Calculated properties

OsSi [Pm-3m], free-standing 1.87 nm thick (110) film, 9 atomic layers, 300 K, current along [001]
functional: PBEsol on rescaled r2SCAN geometries
remark: not checked against measurements
ballistic conductance per width (Fermi level shifted by -0.2 eV): 17.5 G₀/nm
ballistic conductance per width (Fermi level shifted by -0.1 eV): 16.1 G₀/nm
ballistic conductance per width (Fermi level shifted by +0.1 eV): 15.0 G₀/nm
ballistic conductance per width (Fermi level shifted by +0.2 eV): 14.5 G₀/nm

cubic Y2O3 [Ia-3], F on O's site next to Hf on Y's site, charge -2, spin 1, on the Y site with 6 O at a mean 2.28 Å, about C1 symmetry, nucleus: Y with 6 O at 2.24 to 2.39 Å, 3.79 Å from the atom with the most spin
functional: r2SCAN on HSE06 geometries
net spin on the atom (in its Voronoi cell): 0.134 electrons

In$_{2}$O$_{3}$ (Ia-3) doped with bromine to 9.5×10²⁰ cm⁻³ (2.08% of the oxygen sites), neutral dopants in a periodic supercell, undoped r2SCAN lattice parameters, without SOC
functional: HSE06 on r2SCAN geometries
remark: not checked against measurements
band velocity relative to the undoped band's (corrected for the array's band folding, at the Fermi surface): 1.01
spectral weight kept by the unfolded band (at the Fermi surface): 97 %
share of the band on Br (at the Fermi surface): 1.1 %
share of the band on the replaced atom before doping (at the Fermi surface): 1.0 %

H-decorated As vacancy near the interface of In$_{0.5}$Ga$_{0.5}$As grown pseudomorphically on InP(001), 0.8 Å from interface 1 on the In$_{0.5}$Ga$_{0.5}$As side
functional: HISS
remark: one site in one model; not checked against measurements
binding energy (positive if bound) relative to a free H atom (charge +1 before and after): 2.09 eV
binding energy (positive if bound) relative to a free H atom (charge 0 before and after): 2.92 eV
binding energy (positive if bound) relative to a free H atom (charge -1 before and after): 2.69 eV
binding energy (positive if bound) relative to a free H atom (charge -2 before and after): 2.75 eV
binding energy (positive if bound) relative to a free H atom (Fermi level at mid-gap of In0.5Ga0.5As): 2.47 eV
binding energy (positive if bound) relative to a free H atom (Fermi level at the CBM of In0.5Ga0.5As): 2.89 eV

Y- and V-codoped o-HfO$_{2}$ (Pca2₁), Y at 9.38% and V at 9.38% of the cation sublattice, stress-free, one Hf$_{26}$Y$_{3}$V$_{3}$O$_{64}$ SQS, monodomain, 1 = long axis, 3 = polarization direction with fluorite as the nonpolar reference
functional: DFT (LDA)
remark: not checked against measurements
piezoelectric constant e33: -1.60 C/m²
piezoelectric constant e31: -1.06 C/m²
piezoelectric constant e32: -0.94 C/m²
piezoelectric constant e15: -0.48 C/m²
piezoelectric constant e24: 0.73 C/m²

the gas-phase reaction HfCpCl3 → HfCpCl2 + Cl
functional: PBE0-D3(BJ)
remark: not checked against measurements
reaction entropy at 298 K and 1 bar: 135 J/(mol K)

bare CoSi2(111), ending in a Si-Co-Si trilayer, recoil ejection of Si from the surface, kick along the outward normal to the Si atom, which has 3 Si-Si and 3 Si-Co bonds to the surface and is outermost, 1.10 nm² cell at 0 K, one trajectory after a recoil of 6.962 eV
functional: r2SCAN molecular dynamics
force pulling the Si back (at 7.9 fs): 2.06 eV/Å
force pulling the Si back (at 16.46 fs): 2.77 eV/Å
force pulling the Si back (at 24.56 fs): 2.80 eV/Å
force pulling the Si back (at 36.2 fs): 2.47 eV/Å
force pulling the Si back (at 50.89 fs): 1.42 eV/Å
force pulling the Si back (at 66.29 fs): 1.01 eV/Å

zinc-blende GaP [F-43m], Te on P's site next to Zn on Ga's site, charge 0, atom: Ga with 3 P at 2.34 Å and 1 Te at 2.61 Å, 2.6 Å from the defect
functional: HSE06 ΔSCF on r2SCAN geometries
remark: such values missed their lab check, which had only other elements; one k-point can split like atoms by about 0.3 eV
core-level Ga 2p binding-energy shift (relative to the perfect crystal): 0.22 eV

adsorbate-free Ni(111) surface, ordered monolayer of the amine C12H27N (R-NH2 → RNH2*, R = dodecyl), 1-molecule cell, 3.85 molecules/nm²
functional: optB88-vdW on rev-vdW-DF2 geometries
remark: not checked against measurements; uncertain by about 0.2 μB
change in the ferromagnetic slab's spin moment on coating: -0.2 μB per molecule

V-for-W substitution in amorphous W$_{2}$C, site-averaged
functional: DFT-r2SCAN
remark: not checked against measurements; a learned potential made the glass
substitution energy (against bulk V and bulk W): -1.16 eV

wurtzite AlN [P63mc], Ni on Al's site, charge -1, spin 1, about Cs symmetry, nucleus: Al with 4 N at 1.83 to 1.91 Å, 3.13 Å from the atom with the most spin, mean of 2 alike
functional: DFT-HSE06
quadrupole coupling eQVzz/h of ²⁷Al: -5.01 MHz
field-gradient asymmetry η: 0.31
net spin on the atom (in its Voronoi cell): 0.000 electrons

In-Ga-O in the amorphous phase (In:Ga at. ratio 3:1), O atom (neighbours Ga at 1.92 Å (which has 4 O), Ga at 2.00 Å (5 O), In at 2.32 Å (6 O), In at 2.34 Å (6 O); 2.5 Å from the defect) at an O vacancy (charge +2; the missing O was bonded to 3 In and 1 Ga; nearest metals In at 2.0 Å, In at 2.0 Å, Ga at 2.2 Å, In at 2.6 Å and Ga at 3.7 Å), 1 eV broadening, energies calibrated against the measured ZnO peak
functional: r2SCAN with a full core hole
remark: such values missed their lab check; a learned potential made the glass
onset of the O K-edge absorption (where the cross-section reaches 0.25 Mb): 532.10 eV
centroid of the O K-edge absorption (over 528 to 548 eV): 538.34 eV
peak energy of the O K-edge absorption (1st of 2 peaks): 533.9 eV
peak energy of the O K-edge absorption (2nd of 2 peaks): 538.7 eV

bare Ta(110) slab, C atom (in CH3; bonded to 3 H, and to 3 Ta of the surface; one of 2 alike) of the adsorbed product of the step AlMe2* → AlMe* + Me* (earlier: AlMe3 monomer dissociates at its bond to Me), surface coverage 0.81 nm⁻²
functional: r2SCAN+rVV10
remark: the product may have lower forms
shortest bond length C-H: 1.10 Å
longest bond length C-H: 1.13 Å
shortest bond length C-Ta (to the surface): 2.39 Å
longest bond length C-Ta (to the surface): 2.46 Å
height above the adsorbate-free surface's top heavy atom: 1.7 Å

180°-rotated ZnBr$_{2}$ homobilayer of CdI$_{2}$ type in the AbC AcB stacking, anion positions in capital letters, lowest atomic plane first
functional: rev-vdW-DF2
remark: not checked against measurements; sensitive to the choice of valence shells
interlayer spacing between the facing atomic planes: 3.256 Å

Zn2SnO4 (P4122) with H on 6.25% of the O sites (3.1×10²¹ cm⁻³), periodic array of neutral dopants, site beside 3 Zn and 1 Sn, at the undoped r2SCAN lattice, a competing form, moved to the site beside 2 Zn and 2 Sn, site symmetry 1
functional: DFT-r2SCAN
remark: not checked against measurements
energy relative to the preferred form with site symmetry 1: 0.39 eV
mean nearest-neighbor distance of H: 2.241 Å
shortest nearest-neighbor distance of H: 1.743 Å
longest nearest-neighbor distance of H: 2.640 Å
displacement of H from the lattice site: 0.39 Å

Si (Fd-3m) doped with 1.56 at.% substitutional V (7.7×10²⁰ cm⁻³), neutral dopants in a periodic supercell, undoped r2SCAN lattice parameters, without SOC
functional: DFT-r2SCAN
remark: not checked against measurements; its carriers are neither clearly free nor bound
shift on doping of the lowest level into which the conduction band edge splits (majority spin): 0.077 eV
spectral weight of the lowest level into which the conduction band edge splits (majority spin): 77 %
shift on doping of the second-lowest level into which the conduction band edge splits (majority spin): 0.520 eV
spectral weight of the second-lowest level into which the conduction band edge splits (majority spin): 7 %

In-Ga-O in the amorphous phase (In:Ga at. ratio 1:2), Ga atom (bonded to 5 O; 3.72 Å from the defect) at an O vacancy (charge 0; the missing O was bonded to 2 In and 2 Ga; nearest metals Ga at 1.5 Å, In at 1.8 Å, In at 2.2 Å, Ga at 2.5 Å and Ga at 3.7 Å)
functional: DFT-r2SCAN
remark: not checked against measurements; a learned potential made the glass; with the core hole its sign may differ
initial-state Ga 1s binding-energy shift (relative to its element's mean in the defect-free film): -0.07 eV
initial-state Ga 1s binding-energy shift (relative to the same atom without the defect): -0.01 eV

Ga-Zn-O in the amorphous phase (Ga:Zn at. ratio 1:2), O atom (bonded to 1 Ga and 3 Zn; 2.55 Å from the defect) at an O vacancy (charge +2; the missing O was bonded to 1 Ga and 3 Zn; nearest metals Ga at 2.1 Å, Zn at 2.4 Å, Zn at 2.4 Å, Zn at 2.6 Å and Zn at 3.3 Å)
functional: DFT-r2SCAN
remark: such values missed their lab check; a learned potential made the glass; includes a lasting rearrangement of the glass
quadrupole coupling C_Q of ¹⁷O: -1.28 MHz
field-gradient asymmetry η: 0.27

beta-Si3N4 [P63/m], interstitial Na, charge +1, no free-carrier scattering, 1e20 defects/cm³, averaged over directions
functional: r2SCAN + T-matrix and Boltzmann transport
remark: this method missed its lab check on dopants that give free carriers; the defect's scattering is probably a little low; this method makes the pure crystal's conductivity far too high; rough, as an atom is too loosely held to be harmonic
added thermal resistivity at 300 K: 1.8 m K/kW

W-doped cubic SrTiO$_{3}$ (Pm-3m) with 12.5% of the Ti sites substituted (2.1×10²¹ cm⁻³), neutral dopants in a periodic supercell, undoped r2SCAN lattice parameters, without SOC
functional: HSE06 on r2SCAN geometries
remark: not checked against measurements
number of free electrons per dopant: 2
calculated band gap of the undoped host: 3.307 eV

osmium [#194], vacancy-assisted Mn migration, on the Os sublattice, in a pair with one Os vacancy
functional: optB86b-vdW on r2SCAN geometries
remark: the same calculation in r2SCAN missed its lab check on differences between solutes
activation energy of diffusion with equilibrium vacancies: 6.17 eV
activation energy of diffusion at a fixed vacancy concentration: 2.87 eV

adsorbate-free rutile SnO$_{2}$(110), band of the Sn-Cl stretch of Cl bonded to Sn (one mode per cell) at the reacting site after the step MoO2Cl2 → MoO2Cl* + Cl*, in-plane cell area of 1.3 nm²
functional: rev-vdW-DF2
remark: such values missed their lab check in r2SCAN+rVV10; the product may have lower forms; less sure, as it couples to atoms that were held
harmonic wavenumber: 335 cm-1

third transition state in the aqueous cleavage of the Si-O bond of SiF3-OAl(OH)3⁻ (a cluster model of a silicate of Al) by H3PO4, 3 further explicit waters, etchant at 1 mol/L, associative path; at this point: Si-O forms
functional: ωB97M-V/SMD//B3LYP-D4
Si-O Wiberg bond order (bond to the leaving group): 0.56
intrinsic atomic orbital charge on the central Si: 2.03 e
intrinsic atomic orbital charge on the leaving O: -0.86 e
Si-O Wiberg bond order (forming bond): 0.04

Al2O3 on 4H-SiC(0001), Al atom (bonded to 5 O at 1.88 to 2.05 Å; 4.1 Å from the defect's centre; 2.1 Å into the amorphous Al2O3 from the interface at the Si face (0001) of 4H-SiC) at interstitial H (charge +1; 4.0 Å into the amorphous Al2O3 from the interface at the Si face (0001) of 4H-SiC) in a stack
functional: PBEsol ΔSCF on HSE06 geometries
remark: atoms' shifts narrowly missed their lab check; one small model of the interface; the frozen core made Al's shifts 12% off in test molecules
core-level Al 2p binding-energy shift (relative to the same atom without the defect): 0.42 eV
initial-state part of the Al 2p shift (relative to the same atom without the defect): 0.43 eV
final-state (screening) part of the Al 2p shift (relative to the same atom without the defect): -0.01 eV